Calculated properties

formula & symmetry & functional & remark & ΔE$_{mix}$ vs. Pm KTl$_{3}$F$_{4}$ and Pm KIn$_{3}$F$_{4}$ [meV per atom] \\
\hline
KTl$_{2}$InF$_{4}$ & #6 & DFT-r2SCAN & doubtful: the cell and its end members may not have kept one structure & -8.570 \\
KTlIn$_{2}$F$_{4}$ & #6 & PET-MAD-S 1.6 (machine-learned potential) & doubtful: the cell and its end members may not have kept one structure & -8.771 \\